Simulation summary

According to r2SCAN meta-GGA, HoPtSb [F-43m] has a modulus of rigidity (G) of 55 GPa and a Young modulus of 142 GPa. According to GGA-PBEsol, Zr₂Ru₅Si₃ [R3̄m] has a modulus of rigidity (G) of 107 GPa and a Young modulus of 281 GPa. According to r2SCAN+rVV10, AgCuHgSnTe₄ [I4̄] has a modulus of rigidity (G) of 16 GPa and a Young modulus of 43 GPa. At the r2SCAN+rVV10 level, La5Bi2Sb2 [C2/m] shows a modulus of rigidity (G) of 25 GPa and a Young modulus of 64 GPa. According to r2SCAN meta-GGA, KOCN [Ima2] has a modulus of rigidity (G) of 15 GPa and a Young modulus of 37 GPa. At the r2SCAN+rVV10 level, PtSbS [P2₁3] shows a modulus of rigidity (G) of 42 GPa and a Young modulus of 112 GPa. According to r2SCAN meta-GGA, Ni₇Pt₅ [P2] has a modulus of rigidity (G) of 85 GPa and a Young modulus of 226 GPa. According to r2SCAN meta-GGA, ThMo₂Si₂C [P4/mmm] has a modulus of rigidity (G) of 108 GPa and a Young modulus of 274 GPa. According to r2SCAN meta-GGA, Ba₄Zr₃TiO₁₂ [Im3̄m] has a modulus of rigidity (G) of 104 GPa and a Young modulus of 259 GPa. According to r2SCAN meta-GGA, Zr₆PtSb₂ [P6̄2m] has a modulus of rigidity (G) of 65 GPa and a Young modulus of 166 GPa. According to r2SCAN+rVV10, Li₃Ca₃In₈ [Immm] has a modulus of rigidity (G) of 27 GPa and a Young modulus of 66 GPa. At the r2SCAN+rVV10 level, PbZnB₂O₅ [C2] shows a modulus of rigidity (G) of 23 GPa and a Young modulus of 61 GPa. According to r2SCAN meta-GGA, alpha-PbO2-type SnO2 [Pbcn] has a modulus of rigidity (G) of 91 GPa and a Young modulus of 238 GPa. Experiment gives SnO2 (P42/mnm) a shear modulus of 101.7 GPa and a Young's modulus of 263 GPa (298 K). At the r2SCAN+rVV10 level, BaGe(PO4)2 [P-3] shows a modulus of rigidity (G) of 55 GPa and a Young modulus of 131 GPa. According to r2SCAN meta-GGA, TiRh₅ [Cmmm] has a modulus of rigidity (G) of 138 GPa and a Young modulus of 352 GPa. According to r2SCAN meta-GGA, Sc4CN [P2/m] has a modulus of rigidity (G) of 46 GPa and a Young modulus of 118 GPa.